First-principles data

## PdPb₂ (I4/mcm)
r²SCAN results
shear modulus: 19 GPa
Young's modulus: 53 GPa

## KNaCa2Gd4Al2Ti2O16 (Cmm2)
r²SCAN results
share of the equilibrium shape on its main form of face: 70 %
elongation of the equilibrium shape: 1
formation energy of a 5 nm particle: -3.260 eV per atom

## Sc₄Zr₂Nb₄GeC₈ (P2/m), He at an interstitial site
revTPSS results
change of the cell's net moment with one He atom added: 0.00 μB

## keithconnite (Pd₂₀Te₇)
r²SCAN results
adsorption energy of H less that of CO by r2SCAN: 1.24 eV

## MoFe₃Al₂ (P3̄m1)
r²SCAN results
calculated band gap: 0.57 eV

## Mn₂FeGaAl₂ (C2/m)
r²SCAN results
largest atomic moment: 3.29 μB
magnetisation: 0.00 T
size of the spin polarisation at Fermi level: 0.00 %
lead of parallel spins over the best other order: -45 meV per magnetic atom

## Sc2Zr5S13 (P-1), (001) surface
r2SCAN+rVV10 results
ionization energy: 6.19 eV

## PbBi₅O₇(NO₃)₄F (P1), no spin
optB86b-vdW results
calculated least direct gap: 1.49 eV